DFT results

| compound | symmetry | case | method | result |
|---|---|---|---|---|
| RbTl4AgO2S | P4/mmm | - | HSE06 | density of states within about 0.4 eV of the Fermi energy 0.098 states/eV per atom |
| CsRhSe2 | #164 | (11-20) surface, 9.7 Å film | HISS | electron affinity (EA) 2.3 eV |